Simulation summary

With optB88-vdW, we obtain for YO (F-43m) (+2% biaxial strain in the (110) plane) a mean density of states in a window of roughly ±0.2 eV centred on E_F of 0.793 states/eV per atom and an average band velocity magnitude at E_F of 3.778 10⁵ m/s.

Calculations on KCuMoN₂ (No. 115) with LAK (remark: doubtful) yield a mean density of states in a window of roughly ±0.2 eV centred on E_F of 0.509 states/eV per atom.

With PW91, we obtain for PtPdNi₂Si₄ (No. 6) a mean density of states in a window of roughly ±0.2 eV centred on E_F of 0.257 states/eV per atom.

Calculations on AuZn2 (Fm-3m) with GGA-PBEsol yield a mean density of states in a window of roughly ±0.2 eV centred on E_F of 0.357 states/eV per atom and an average band velocity magnitude at E_F of 11.44 10⁵ m/s.

With GGA-PBE, we obtain for PtNiAl₃ (No. 156) (+2% biaxial strain parallel to (0001)) a mean density of states in a window of roughly ±0.2 eV centred on E_F of 0.223 states/eV per atom, an E_strain of 10.37 meV per atom and a half-trace of the in-plane stress tensor (compression negative) of 5.400 GPa.

With PW91, we obtain for HfTaNbC₃ (No. 156) a mean density of states in a window of roughly ±0.2 eV centred on E_F of 0.279 states/eV per atom.

With GGA-PBE, we obtain for NaAlPb (P4/nmm) (remark: doubtful) a mean density of states in a window of roughly ±0.2 eV centred on E_F of 0.206 states/eV per atom.

With RPBE+D3, we obtain for CuInAsCl (No. 160) (remark: doubtful) a mean density of states in a window of roughly ±0.2 eV centred on E_F of 0.471 states/eV per atom.

Calculations on 2H-TaS2 (P63/mmc) (at 6 GPa) with PBE+rVV10L yield a mean density of states in a window of roughly ±0.2 eV centred on E_F of 0.750 states/eV per atom.

Calculations on Cd₄SSeTe₂ (No. 6) with DFT-LDA yield a mean density of states in a window of roughly ±0.2 eV centred on E_F of 0.289 states/eV per atom.

With PBEsol+SOC, we obtain for Th₂AsPTe₂ (No. 115) a mean density of states in a window of roughly ±0.2 eV centred on E_F of 0.281 states/eV per atom.

With PBE+D3, we obtain for CdSnPAs (No. 160) (-2.4% uniaxial deformation along [0001]) a mean density of states in a window of roughly ±0.2 eV centred on E_F of 0.227 states/eV per atom, an average band velocity magnitude at E_F of 3.509 10⁵ m/s, an E_strain of 3.669 meV per atom and a uniaxial stress (tension positive) of -1.786 GPa.